Crystal  Symmetry  Case  Theory  Remark  Result
Zr$_6$AlSn  #200  -  LDA  -  density of states within about 0.4 eV of the Fermi level 1.226 states/eV per atom
Hf3Si3N8  R3  -  PET-OMat-S (machine-learned potential)  -  shear modulus (Hill average) 77.94 GPa; Young's modulus (Hill average) 201.4 GPa; elastic constant C11 231.9 GPa; elastic constant C12 98.39 GPa; elastic constant C13 113.3 GPa; elastic constant C33 377.6 GPa
ZrTiSi$_2$  #31  (100) surface, 7.4 Å thick layer  PBEsol  -  density of states within about 0.2 eV of the Fermi level 0.608 states/eV per atom
Al$_2$AsSb  #160  (11-20) surface, 6.3 Å thick layer  HSE06  -  electron affinity 4.82 eV
HfZrO$_4$  #65  (100) surface, 10.2 Å thick layer  PBE  -  ionization potential 7.06 eV
Y$_4$P$_2$S$_3$  #187  I$_\text{S}$, 1 out of 9  MS2  -  calculated widest gap near the Fermi level 0.258 eV; calculated gap between filled and empty levels 0.000 eV
Mg$_4$CdS$_5$  #160  (11-20) surface, 6.1 Å thick layer  PBE  -  ionization potential 6.03 eV
InGaAlN$_3$  #156  (11-20) surface, 8.2 Å thick layer  PBE  -  surface energy 1.40 J/m2
Ti$_2$CN  #12  (010) surface, 7.5 Å thick layer  PBEsol  -  mean distance to the nearest neighbour 2.038 Å; distance between the film's outermost nuclei 6.073 Å; shortest distance between two atoms 1.970 Å
β-Ge$_3$N$_4$  -  Va$_\text{Ge}^{×}$, 28-site supercell, μ_N at the N-rich limit  vdW-DF-cx  doubtful: it includes the strain energy of another functional's geometry  formation energy 8.78 eV
GaN  -  (10-10) surface, 11.2 Å thick layer  r2SCAN+rVV10  doubtful: it includes the strain energy of another functional's geometry  surface energy 2.01 J/m2
MgPbSSe  #160  (11-20) surface, 4.0 Å thick layer  PET-OMat-S (machine-learned potential)  -  surface energy 0.18 J/m2